Simulation summary

When the reaction CH2C* → CHC* + H* on Si-terminated NbSi2(10-12) is calculated with harmonic transition-state theory on r2SCAN+rVV10//rev-vdW-DF2 (remark: the same calculation in rev-vdW-DF2 missed its lab check on barriers), the log₁₀ of the forward rate constant k_f (s⁻¹) at 200 °C is 6.1, the log₁₀ of the forward rate constant k_f (s⁻¹) at 300 °C is 7.2, the log₁₀ of the forward rate constant k_f (s⁻¹) at 400 °C is 8.1 and the log10 k_b (s⁻¹ per site, unit coverages) at 300 °C is 4.5.
We ran transition-state theory on HSE06-D3(BJ)//r2SCAN+rVV10 on the reaction MoOCl3* + H2 → MoHCl3(OH)* on model SiOCH (amorphous SiO₂, methylated, Si-CH₃: 2.8/nm², OH: 1.4/nm²) after the step MoOCl₄ + O-H* → O-MoOCl₃* + HCl (1.45 nm² cell, gas at 10 Pa) (remark: not checked against measurements; one patch of a glass that a learned potential made; the product can fall back, so it assumes a further step that takes 1 s; the reference surface relaxed to a lower form; the slab may have a lower form; with estimated vibrations) and found that its log10 of the site-normalised net rate (s⁻¹) at 150 °C, parallel reactions not considered is -22.4, its log10 of the site-normalised net rate (s⁻¹) at 250 °C, parallel reactions not considered is -17.8, its log10 of the site-normalised net rate (s⁻¹) at 350 °C, parallel reactions not considered is -16.4 and its log10 of the site-normalised net rate (s⁻¹) at 450 °C, parallel reactions not considered is -15.8.
When the gas-phase reaction SeHBr → SeH + Br is calculated with ωB97M(2)//PBE0-D3(BJ), the bond dissociation enthalpy at 298 K is 206.5 kJ mol⁻¹.
When Hf-site Ni in monoclinic hafnium oxide (charge +2, spin 1, about C1 symmetry, nucleus: Hf with 7 O at 2.01 to 2.28 Å, 4.04 Å from the atom with the most spin) is calculated with HSE06 (remark: hardly checked against measurements for such a metal; a lower, rearranged state exists; the isotropic part lacks core polarization), the ¹⁷⁷Hf HFC principal value A_ii (lowest in magnitude) is -9.61 MHz, the hafnium-177 hyperfine interaction tensor eigenvalue with the middle absolute value is -10.3 MHz and the ¹⁷⁷Hf principal hyperfine coupling constant (largest in magnitude) is -10.9 MHz.
When K3Au5In (Imma) (r2SCAN structure, axes a < c < b) is calculated with r2SCAN with spin–orbit coupling + Boltzmann transport with a constant mean free path (remark: the same calculation in r2SCAN missed its lab check), the initial slope dρ_H/dB of the ordinary Hall resistivity for B ∥ a at 295 K (negative if electron-like) is -19.3 ×10⁻¹⁰ m³/C, the ordinary Hall coefficient for B ∥ b and ω_cτ ≪ 1 at 295 K (R_H < 0 for electrons) is -20.5 ×10⁻¹⁰ m³/C, the initial slope dρ_H/dB of the ordinary Hall resistivity at 295 K for B ∥ c (negative if electron-like) is -9.28 ×10⁻¹⁰ m³/C and the orientation-averaged normal Hall coefficient at 295 K (low field, negative for n-type conduction) is -16.4 ×10⁻¹⁰ m³/C.
We ran DD-PBE0 on HSE06 geometries on Sc on Si's site in diamond cubic Si (Fd-3m) (charge 0, spin 1/2, about Cs symmetry, nucleus: Si with 4 Si at 2.32 to 2.36 Å, 2.32 Å from the atom with the most spin, mean of 2 alike) (remark: sensitive to the k-mesh) and found that its net spin within the atom's Voronoi cell is 0.018 electrons.
We ran LAK ΔSCF on r2SCAN geometries on an O atom (neighbours Zn at 1.93 Å (which has 4 O), Zn at 1.97 Å (4 O), Zn at 2.02 Å (4 O), Zn at 2.05 Å (4 O)) in Ga-Zn-O in the amorphous phase (Ga:Zn at. ratio 1:5) (defect-free, quenched sample 2) (remark: not checked against measurements; a learned potential made the glass) and found that its O 1s XPS binding energy shift vs. the mean over O atoms in the defect-free film is 0.46 eV.
When interstitial Ta in wurtzite GaN (P63mc) (in its lowest form at each charge) is calculated with HSE06 (remark: the same atoms are lower as another defect; not checked against measurements), the relaxation volume ΔV_rel of the +2 charge state, Fermi energy at the valence band edge is 22.9 Å3, the defect relaxation volume in charge state +2 at E_F = E_CBM is 35.1 Å3, the ∂E^f/∂ε_biax, (001) plane, tensile ε > 0, q = +2, E_F = VBM is -439 meV/%, the strain derivative of the defect formation energy for uniaxial stress along [100] (tensile strain positive), charge state +2, E_F at the VBM, minimum over defect orientations is -162 meV/% and the maximum strain derivative of the defect formation energy over orientations, uniaxial tension along [100], charge state +2, Fermi level at the VBM is -143 meV/%.
We ran r2SCAN on HSE06 geometries on a vacancy of Hf in HfSiO4 (I41/amd) (charge +2, spin 1, about C2 symmetry, nucleus: O with 1 Si at 1.70 Å and 1 Hf at 2.34 Å, with the most spin, mean of 2 alike) (remark: the state is in doubt) and found that its ¹⁷O quadrupolar coupling constant C_Q is -13.0 MHz and its net spin within the atom's Voronoi cell is 0.806 electrons.
When gaseous Hf(tBu)(OMe)3 (name: (tert-butyl)trimethoxohafnium) is calculated with ωB97M-V without VV10//ωB97X-D3(BJ), the electric dipole moment is 1.89 D.
We ran rev-vdW-DF2 on the reaction SiH3I* → SiH2I* + H* on Si/Ti-terminated C54-TiSi2(131) (axes a < b < c) (remark: it probably has a faster way to split) and found that its Si-H bond length in the transition state (breaking bond) is 1.92 angstrom, its absolute value of the transition-state imaginary frequency, frozen slab is 138 cm⁻¹, its net Bader charge of the adsorbate at the transition state is -0.81 e and its ZPE(TS) − ZPE(reactant state) is -0.07 eV.
We ran HSE06 on r2SCAN+rVV10 geometries on the 180° domain wall parallel to (112̄0) in Al₀.₉₁₇Yb₀.₀₈₃N (wurtzite, P6_3mc) (the armchair inversion boundary, one random arrangement of 240 sites) (remark: not checked against measurements) and found that its areal energy density of the domain wall is 246 mJ/m² and its mean energy barrier for one-step propagation of a planar domain wall is 273 mJ/m².